DFT results

At the SCAN+rVV10 level, ordered Na<sub>0.125</sub>Li<sub>0.875</sub>O (Imm2, orthorhombic) (remark: doubtful: it includes the strain energy of another functional's geometry) shows an energy of mixing ΔE<sub>mix</sub> (reference states: LiO and NaO, both in space group P42/mnm) of 13.69 meV per atom.